Simulation summary

crystal, space group, measured, functional, remark, ΔEf [eV per atom]
Ca2SnO4, Pbam, -, SCAN, doubtful: it includes the strain energy of another functional's geometry, -2.78
rock-salt SnP, Fm-3m, -, PBEsol, -, -0.09
orthorhombic HfVNb2Si8, "Imm2, orthorhombic", -, r2SCAN, doubtful: it includes the strain energy of another functional's geometry, -0.38
TaWO4, Pmmm, -, SCAN, doubtful: it includes the strain energy of another functional's geometry, -2.36
K2VNbO6, Pm, -, PBEsol, -, -2.43
cubic Zr9CoNi6Tl14, "Fm-3m, cubic", -, PBE, -, -0.07
Rb2MoO4, Fd-3m, Rb2MoO4 (C2/m): formation enthalpy -1493.7 kJ/mol, r2SCAN, doubtful: it includes the strain energy of another functional's geometry, -2.23
ScGa2AlN4, Cm, -, LDA, doubtful: it includes the strain energy of another functional's geometry, -1.12
orthorhombic HfVO4, "Pmc21, orthorhombic", -, optB86b-vdW, doubtful: it includes the strain energy of another functional's geometry, -2.98
tetragonal VWO5, "I4mm, tetragonal", -, PBE, doubtful: it includes the strain energy of another functional's geometry, -2.17
Y3Fe3Ga8, Immm, -, PBE, -, -0.46
tetragonal Eu2Ni2Tl, "P4/mbm, tetragonal", -, PBE+U, -, -0.13
monoclinic SnZn2CdO4, "Pm, monoclinic", -, MS2, doubtful: it includes the strain energy of another functional's geometry, -1.18
Ga3NPAs, Imm2, -, rSCAN, doubtful: it includes the strain energy of another functional's geometry, -0.29
Rb3As5O9, P31m, -, MACE-MPA-0 (machine-learned potential), -, -1.57
orthorhombic LaPb2NbO6, "Pmm2, orthorhombic", -, PBE, -, -2.14
orthorhombic Ta8N5, "Cmmm, orthorhombic", -, PBE, -, -0.86
Ba2CdHgSe4, Pmn21, -, PBEsol, -, -1.21
cubic NaLiTi4O8, "F-43m, cubic", -, LAK, doubtful: it includes the strain energy of another functional's geometry, -3.11
monoclinic ordered Mg0.5Zn0.5O, "Cm, monoclinic", -, PBEsol, doubtful: it includes the strain energy of another functional's geometry, -2.06
orthorhombic BiNbO4, "Pnna, orthorhombic", -, RPBE, doubtful: it includes the strain energy of another functional's geometry, -1.97
hexagonal PbTe, "P63/mmc, hexagonal", "PbTe (NaCl type (B1), Fm-3m): formation enthalpy -70.2 kJ/mol (298 K)", PBE, -, -0.37
orthorhombic SrHfO3, "Cmcm, orthorhombic", SrHfO3 (monoclinic): formation enthalpy -1783.6 kJ/mol (298 K), r2SCAN+rVV10, doubtful: it includes the strain energy of another functional's geometry, -3.81
monoclinic Zn2GaAl3O8, "Cm, monoclinic", -, LDA, doubtful: it includes the strain energy of another functional's geometry, -2.55